Simulation summary

With DD-RSH-CAM+SOC, we obtain for Cs2BiOF5 in I4mm, No. 107 a calculated band gap of 7.39 eV. When Cd0.75Hg0.25Te (alloy, F-43m) is measured, the optical gap is 1.15 eV (film, electrodeposited as x = 0.72, annealed at 300 C with Hg loss, optical absorption). Calculations on Cd3HgTe4 in R3m (at 0.5 GPa) with DFT-HSE06 yield a calculated band gap of 0.95 eV.